SevenNet-l3i5 (machine-learned potential) run on HfTa3V8 (P3m1), neutral V-on-Ta antisite (next to 1 Hf, 3 Ta and 12 V), 36-atom cell, from the pure elements finished: E_form = 0.9 eV